Simulation summary

When NaLiTaNbO6 (R3) is calculated with PBE, the harmonic average of the effective mass of holes over crystal directions is 2.977 m_e and the mixing energy relative to Li2TaNbO6 and Na2TaNbO6 in the R3 structure is 16.59 meV per atom. When TaNbVCN2 (Pm) is calculated with PET-OMat-S (machine-learned potential), the volume is 11.1 Å³/atom.